With r2SCAN+D4, we obtain for demicheleite-(Br) (bismuth sulfobromide) (+1% (010) biaxial strain) a mean electron effective mass of 0.42 m_e. With DFT (r2SCAN), we obtain for orthorhombic Al3 La2 Lu1 O9 [No. 65] a mean electron effective mass of 0.53 m_e. Calculations on Sr2HfZrO6 [P4/m] with DFT (r2SCAN) yield a mean electron effective mass of 0.53 m_e. Calculations on monoclinic Al2 As4 B1 Ga1 [No. 8] with DFT-LDA yield a mean electron effective mass of 0.23 m_e. Calculations on monoclinic Nb1 O5 Ta1 [No. 8] with DFT (r2SCAN) yield a mean electron effective mass of 0.79 m_e. Calculations on Sr2PbTiO6 [P4/mmm] with DFT-LDA yield a mean electron effective mass of 0.22 m_e. Calculations on orthorhombic H2 O4 Se1 [No. 19] (uniaxially strained by +1% along [010]) with r2SCAN+rVV10 yield a mean electron effective mass of 0.61 m_e. With LDA+U, we obtain for AgSO3 [P21/m] (remark: doubtful) a mean electron effective mass of 0.78 m_e.